We ran LAK on r²SCAN geometries on a Zn atom (bonded to 4 O; 3.82 Å from the defect) at interstitial H (charge +1; as a hydroxyl; nearest metals Zn at 2.4 Å, Zn at 2.4 Å, Zn at 2.4 Å, In at 2.5 Å and In at 2.7 Å) in amorphous ternary oxide containing indium and zinc in a mole ratio of 1 to 3 (remark: such values missed their lab check; a learned potential made the glass; the sign means little, as η is near 1) and found that its QCC C_Q for Zn-67 is 16.5 MHz. We ran r²SCAN-D4//ωB97X-D3(BJ) on the Cd⁺ + OH + 2e⁻ product channel in the electron ionization of gas-phase Cd(OH) (remark: not checked against measurements) and found that its thermochemical onset at 0 K is 10.35 eV. We ran r²SCAN+rVV10 on the etch step (*N)3SiF + HF(g) + H2O(g) → (*N)2SiF2 + *NH + H2O(g) (HF breaking the Si-N back bond, with H2O as the proton's relay) on amorphous Si3N4 with 4.3 NH2 and 4.3 NH per nm² (at a site where one Si atom starts bonded to F at 1.59, N at 1.73, N at 1.76, N at 1.78 Å, 1.16 nm² cell) (remark: not checked against measurements; one patch of a glass that a learned potential made; one site of one small amorphous model; the surface is metastable, as it has a lower form) and found that its total adsorption energy of both molecules before reaction, negative if bound is -1.53 eV and its reaction energy from the separated reactants to the separated products, at the best site found is -2.09 eV. We ran a collision-limit estimate on ωB97M(2)//PBE0-D3(BJ) on the gas-phase reaction SiMe3(OSiH3) → SiMe3 + OSiH3 (remark: not checked against measurements) and found that its log10 of the upper-bound first-order rate constant (s⁻¹) in the high-pressure limit at 200 °C is -44.7, its log10 of the upper-bound first-order rate constant (s⁻¹) in the high-pressure limit at 300 °C is -33.6 and its log10 of the upper-bound first-order rate constant (s⁻¹) in the high-pressure limit at 400 °C is -25.8.